First-principles data

Mg 5-atom cluster on the bare (001) face of tetragonal W2N (β-Mo2N-type), lowest-energy structure found, unreacted with the surface by r2SCAN+rVV10 (remark: this method missed its lab check; a larger cell may hold a lower, longer shape; the program warned about an electronic state; the slab's magnetism may be an artefact; the surface is metastable, as it has a lower form) => binding energy per atom relative to isolated adatoms (positive = bound) 0.31 eV, E_detach (one atom to an isolated adatom) 0.24 eV, formation energy per atom relative to the bulk metal -0.70 eV, Eb/n relative to isolated gas-phase atoms (positive = bound) 2.52 eV, fragmentation energy, N → 3 + 2 atoms, both fragments adsorbed 0.67 eV
alpha-alumina, Cl–Ge complex (Cl_O–Ge_Al), charge -1, spin 1/2, about C1 symmetry, nucleus: Ge with 3 O at 2.01 to 2.10 Å and 1 Cl at 2.65 Å, part of the defect and with the most spin by r2SCAN on HSE06 geometries (remark: the isotropic part lacks core polarization) => isotropic ⁷³Ge hyperfine constant 33.1 MHz, b(⁷³Ge) (hyperfine tensor with A∥ = a + 2b) -43.9 MHz
single-layer H-MoTe2 atop polar single-layer CuBiP2S6, √3×√3 on 1×1 cells, rotated by 30°, the polar layer strained to fit, the polar layer's dipole away from H-MoTe2, which lies on its side without the Cu by HSE06-D3(BJ) on r2SCAN+rVV10 geometries (remark: not checked against measurements) => out-of-plane electrostatic potential difference Δφ, vacuum above minus below -0.290 V
hydroxylated hexagonal La2O3(0001), with 10.0 OH per nm², band of the bend of OH bonded to two La and Mo (the lower in wavenumber of 2 such; one mode per cell) at the reacting site after the step O-H* + MoO2Cl2 → O-MoO2Cl* + HCl, 1.2 nm² cell by PBEsol (remark: such values missed their lab check in r2SCAN+rVV10; one of several forms of this termination; the product may have lower forms) => harmonic vibrational wavenumber ν̃ 855 cm⁻¹
amorphous Ga-Zn oxide (Ga:Zn = 1:5), O atom (bonded to 4 Zn at 1.96 to 2.01 Å), defect-free, quenched sample 5 by HSE06 on r2SCAN geometries (remark: such values missed their lab check; a learned potential made the glass) => electric quadrupole coupling constant C_Q of the O-17 nucleus 1.02 MHz
amorphous Ga-Zn-O with Ga:Zn = 1:2, Ga atom (neighbours O at 1.82, 1.83, 1.85 and 1.85 Å; nearest metal Zn at 2.74 Å; 4.88 Å from the defect) at an O vacancy holding one H (charge 0; as H on metal; the missing O was bonded to 2 Ga and 1 Zn; nearest metals Zn at 1.6 Å, Ga at 1.9 Å, Ga at 2.1 Å, Zn at 3.1 Å and Zn at 3.5 Å) by LAK on r2SCAN geometries (remark: a learned potential made the glass; this form is never the stable one in HSE06) => l = 0 component of the spin population in the atom's PAW augmentation sphere 0.003 electrons, p spin population ρp inside the atom's PAW sphere 0.005 electrons, d-orbital spin population in the atom's PAW sphere 0.002 electrons
N vacancy decorated with 2 F atoms in the interfacial region of SiO2 on GaN(1-100), in the GaN, 0.5 Å away from interface 1 by HISS (remark: one site in one model; includes a wider rearrangement of the stack; not checked against measurements) => total detachment energy of 2 F to free atoms at unchanged charge state +1 10.01 eV
cubic BN (F-43m) with Sn on 3.12% of the B sites (2.7×10²¹ cm⁻³), periodic array of neutral dopants, at the undoped r2SCAN lattice, no spin-orbit coupling by r2SCAN (remark: the same calculation in HSE06 missed its lab check) => theoretical doping-induced change in the separation of the host-like conduction and valence band edges -0.183 eV
amorphous In2O3 network, reaction In-O + H2 → In-H + H-O of one molecule with one In-O bond, for one 2.23 Å In–O linkage taken as typical, its attacked In having 6 bonds to O and its outgoing O bridging 4 In at 101°, 103° and 114° to the linkage by transition-state theory on r2SCAN+rVV10 (remark: not checked against measurements; a learned potential made the glass; other bonds change too; reducing the cations instead may be far more favourable; rough, as the saddle's unstable mode wasn't resolved; no tunnelling or back reaction) => lg A at 25 °C (prefactor A in s⁻¹, incl. ZPVE contribution) 12.4, lg A at 400 °C (prefactor A in s⁻¹, incl. ZPVE contribution) 12.4, lg A at 900 °C (prefactor A in s⁻¹, incl. ZPVE contribution) 12.4
monoclinic hafnium oxide (#14), W–H complex (W_Hf–H_i), spin magnetic moments of 2 and 1 μB in charge states -1 and -2, respectively, metastable in charge state -1 by HISS => ΔQ (-1/-2) 5.64 amu^½ Å, maximum atomic displacement between charge states -1 and -2 0.56 Å
β-Si3N4 (P63/m), vacancy of N next to interstitial H, on the N site with 3 Si neighbours at a mean 1.73 Å, net spin 0 μB at charge +2 and 1 μB at charge +1 by r2SCAN (remark: one charge is never the lowest (negative U); such values missed their lab check) => ΔE_rel at q = +2, initial geometry q = +1 1.47 eV, electron–phonon coupling strength (Huang–Rhys factor) in charge state +2, from the geometry of charge state +1 43, effective phonon energy at charge +2, +2/+1 configuration coordinate 31 meV, ΔE_rel at q = +1, initial geometry q = +2 1.18 eV, electron–phonon coupling strength (Huang–Rhys factor) in charge state +1, from the geometry of charge state +2 29, effective phonon energy at charge +1, +2/+1 configuration coordinate 36 meV
substitutional N on the Si site near the Si(001) surface covered with HfO2, at a depth of 2.1 Å in Si, measured from interface 1 between its upper (001) face and HfO2 by HSE06 (remark: one site in one model; includes a wider rearrangement of the stack; this method missed its lab check) => 0/-1 trap level above the silicon valence band edge 0.71 eV
the gas-phase reaction W(CO)5(NCMe) → W(CO)5 + MeCN, NCMe: acetonitrile by a collision-limit estimate on ωB97M-V//PBE0-D3(BJ) (remark: not checked against measurements) => log₁₀ of the upper-bound high-pressure-limit rate coefficient in s⁻¹ at 200 °C 2.3, log₁₀ of the upper-bound high-pressure-limit rate coefficient in s⁻¹ at 300 °C 5.0, log₁₀ of the upper-bound high-pressure-limit rate coefficient in s⁻¹ at 400 °C 6.9
adsorbate-free (100) surface of Si0.5Ge0.5 with p(2×2)-ordered tilted dimers, S atom (in F3S; bonded to 3 F, and to Ge of the surface) of reacted SF6 (split into F3S (on Ge), F (on Ge) and 2 × F (on Si)), surface coverage 0.82 nm⁻² by r2SCAN on r2SCAN+rVV10 geometries (remark: one random arrangement of the alloy; other products may be lower; less sure, as electrons probably drifted into a level that the hole pulls down) => Bader charge on core-ionised S, counting the hole's positive charge 1.19 e, adsorbate Bader electron gain in the core-hole state (overstates charge transfer) 0.59
amorphous Ta2O5 with 4.7 OH per nm², reaction O-H* + O-TiCl3* → (O)2TiCl2* + HCl (later ligand exchange; following O-H* + TiCl4 → O-TiCl3* + HCl; the grafted Ti is bonded to two O and one OH of the surface), 1.27 nm² cell by RPBE//r2SCAN+rVV10 (remark: not checked against measurements; may be largely strain; one patch of a glass that a learned potential made) => energy of reaction to the separated products -0.21 eV, energy change of reaction up to the adsorbed products -0.20 eV, desorption energy E_des (gaseous product) -0.01 eV
amorphous Ga-Zn-O with Ga:Zn = 2:1, Ga atom (bonded to 4 O; 3.14 Å from the defect) at an O vacancy (charge 0; the missing O was bonded to 3 Ga; nearest metals Ga at 1.5 Å, Ga at 1.9 Å, Ga at 2.2 Å, Ga at 3.1 Å and Zn at 3.4 Å) by r2SCAN (remark: such values missed their lab check; a learned potential made the glass; includes a lasting rearrangement of the glass) => C_Q(⁷¹Ga) -8.9 MHz, EFG tensor asymmetry 0.64